First-principles data

| Formula | Symmetry | Functional | Formation energy [eV/atom] | measured |
|---|---|---|---|---|
| K2CaSnO4 | P2/c | HSE06 | -1.97 | - |
| Al3 Sb1 Te3 | Pna21, #33 | r2SCAN+rVV10 | -0.42 | - |
| Co1 Ru1 Tc2 | Pmmn, #59 | r²SCAN | -0.01 | - |
| silicon ditelluride | P63mc, #186 | r2SCAN+D4 | 0.04 | - |
| Be1 Mg1 S2 | Pna21, #33 | r²SCAN | -1.40 | - |
| clinoenstatite (magnesium metasilicate) | P21/c, #14 | HSE06 | -2.93 | formation enthalpy -1548.9 kJ/mol (clinoenstatite, 298.15 K, HF solution calorimetry) |
| Rh2InSn2Sb | Fmm2 | r²SCAN | -0.37 | - |
| F3 K3 Nb1 O3 Tl1 | P4mm, #99 | r2SCAN+rVV10 | -2.69 | - |